GaCuIrV, (110) thin film, t ≈ 10 Å, outermost Cu atoms replaced with Au | HSE (remark: doubtful: a missing or small moment may come from starting with too little spin, or none) | work function: 5.20 eV
Nb$_{2}$HfGe(001) slab (Cmcm), film 4.1 angstroms in thickness | GGA-PBEsol | surface energy: 2.35 J/m2
Sb$_{2}$AsS$_{2}$ (C2/m), $\mathrm{Na_{Sb}}$ defect (5-fold site), 1 in every 12 substituted | r2SCAN+D3(BJ) | substitution energy: -0.71 eV
CdBeSe$_{2}$(110) slab (I-42d), film 8.0 angstroms in thickness | vdW-DF-cx | ionization energy: 5.99 eV
NiCaSiGe$_{2}$(100) slab (I4mm), film 8.4 angstroms in thickness | r²SCAN | surface energy: 0.88 J/m2
Mn$_{4}$WNb (P-3m1) | PET-OMat-S (machine-learned potential) | lowest optical phonon at the zone centre (negative if imaginary): 78.38 cm⁻¹
SnCu$_{2}$LaSb(110) slab (P4/nmm), film 6.6 angstroms in thickness | GGA-PBEsol (remark: doubtful: the cells may differ in a second way, such as a distortion that only some of them made, so their differences needn't come from the stated change) | work function: 4.11 eV
AlNiCo$_{2}$(100) slab (I-4m2), film 5.4 angstroms in thickness | HSE (remark: doubtful: it includes the strain energy of another functional's geometry) | surface energy: 1.69 J/m2
BiZr$_{8}$ (I4/mmm) | GGA-PBEsol | lowest optical phonon at the zone centre (negative if imaginary): 37.37 cm⁻¹
CuHf$_{4}$P (P4/mcc) | r²SCAN | lattice constant a: 6.433 Å | lattice constant c: 5.237 Å
La4Pt3Ni (Pmm2), neutral Ni interstitial, 32-atom cell, from the pure elements | r²SCAN | formation energy: 0.46 eV
FeMnS$_{3}$ (P2$_{1}$/m) | HSE | density of states within about 0.2 eV of the Fermi level: 0.245 states/eV per atom | spin polarisation near the Fermi level: 73.33 % | largest spin moment on one atom: 3.531 μB
VHf$_{6}$Sb$_{2}$ (P31m), neutral vanadium-on-Sb antisite, relative to the pure elements, supercell of 27 atoms | GGA-PBEsol | formation energy: 2.96 eV
CuNi, (001) thin film, thickness: approx. 12 Å | LDA | net magnetic moment: 0.12 μB/atom
RbK2I3 (P-3m1) | HSE03 | mean electron effective mass: 0.34 m_e
Ga$_{3}$ZnCa(100) slab (I4mm), film 6.2 angstroms in thickness | r2SCAN+SOC | surface energy: 0.93 J/m2
Ga$_{8}$Ag$_{3}$CuV$_{2}$Zr$_{2}$ (Fmm2) | r²SCAN | formation energy: -0.15 eV/atom
PtPS (P213), (001) surface, 11.6 Å film | LDA | theoretical band gap: 0.15 eV
hexagonal Ga$_{2}$S$_{3}$, $\mathrm{Cd_{Ga}}$ defect (site 2 of 2), 1 in every 12 substituted | BEEF-vdW | theoretical gap between filled and empty levels: 0.635 eV
InSe (Pmmn), $\mathrm{Sn_{In}}$ defect (6-fold site), 1 in every 12 substituted | LDA | substitution energy: 0.20 eV
InCu$_{4}$Ca (F-43m), $\mathrm{Ti_{Ca}}$ defect, 1 in every 4 substituted | r²SCAN | substitution energy: 0.40 eV
Zn$_{5}$Pd$_{2}$Ir (I4/mmm), neutral $\mathrm{v_{Ir}}$ defect, 32-atom host supercell | r2SCAN+SOC | density of states within about 0.4 eV of the Fermi level: 0.295 states/eV per atom
Tl$_{13}$Na$_{3}$K$_{8}$ (R-3m) | GGA-PBEsol (remark: doubtful: the average over energy may be far from the value at the Fermi level itself, and can even change the other way) | density of states within about 0.4 eV of the Fermi level: 0.462 states/eV per atom
Li$_{2}$KAs(010) slab (Pmmn), film 9.9 angstroms in thickness | HSE | electron affinity: 1.84 eV
Zr2TiC2 (C2/m), (010) surface, 4.7 Å film | GGA-PBEsol | theoretical band gap: 0.00 eV
CdB$_{2}$GeO$_{6}$ (R-3), $\mathrm{Sb_{Cd}}$ defect, 1 in every 4 substituted | HSE (remark: doubtful: it includes the strain energy of another functional's geometry) | substitution energy: 4.15 eV
Fr2NiF6 (Fm-3m), neutral F interstitial, 36-atom cell, from the pure elements | GGA-PBEsol (remark: doubtful: the cell's symmetry or starting geometry may have kept it from a lower structure) | formation energy: 0.98 eV
NiScLaS$_{3}$(010) slab (P2$_{1}$/m), film 5.6 angstroms in thickness | HLE16 | electron affinity: 4.79 eV
AgSc$_{6}$Te$_{2}$ (P-62m) | HSE (remark: doubtful: it includes the strain energy of another functional's geometry) | formation energy: -0.67 eV/atom
SnZnPSb (Cc) | HSE | formation energy: -0.16 eV/atom
ordered W$_{0.6}$Mo$_{0.4}$S$_{2}$, 2D sheet | r²SCAN | ionization energy: 5.99 eV
Sc2Se (P63/mmc) | r2SCAN+SOC | density of states within about 0.2 eV of the Fermi level: 1.732 states/eV per atom